Calculated properties

When WPtCd (P4/nmm) ((001) biaxial strain, ε = +1.5%) is calculated with SG4, the mean atomic volume is 16.9 Å³/atom.
We ran r2SCAN on Hg2Cd2Se3Te (Pm) ((100) biaxial strain, ε = +0.75%) and found that its mean atomic volume is 31.0 Å³/atom.